With OFR2, we obtain for a neutral vacant Mg site (VMg) (next to 2 La, 8 Mg and 2 Zn) in Mg4LaZn (Pmma) (supercell of 24 atoms) a density of states within about 0.4 eV of the Fermi level of 0.633 states/eV per atom. With r2SCAN, we obtain for the (110) surface plane of PtNiSb4 (P2/m) (12.6 Å thick layer) a surface energy of 0.67 J/m2. With PBEsol, we obtain for a neutral vacant Pd site (VPd) (site 2 of 3) in Ba2Pd4ZnIn3 (C222) (supercell of 30 atoms) a density of states within about 0.4 eV of the Fermi level of 0.532 states/eV per atom. Calculations on Ag2GaS3 (Cc) with PET-OMat-S (machine-learned potential) yield a lowest optical phonon at the zone centre (negative if imaginary) of 36.53 cm⁻¹. With PET-OMAD-S (machine-learned potential), we obtain for the (100) surface of LaSc2Rh9 (C2/m) (4.2 Å film) a surface energy of 1.82 J/m2. With r2SCAN, we obtain for Nb replacing Sc (NbSc) (next to 2 Hf, 9 Sc and 1 Zr) in Sc8Hf2Zr (P-1) (substituted fraction x = 1/24) a substitution energy of 0.35 eV. With SOGGA, we obtain for V2MoRu3 (P4/mmm) (remark: doubtful: it includes the strain energy of another functional's geometry) a formation energy of -0.12 eV/atom. With PBEsol, we obtain for Fe replacing Pt (FePt) (site 3 of 5) in Rh3Pt12Cu (P4/mmm) (x_Fe = 8.33%) a density of states within about 0.4 eV of the Fermi level of 1.274 states/eV per atom, a spin polarisation near the Fermi level of -1.13 %, a net spin moment of the cell of 4.224 μB and a largest spin moment on one atom of 3.155 μB.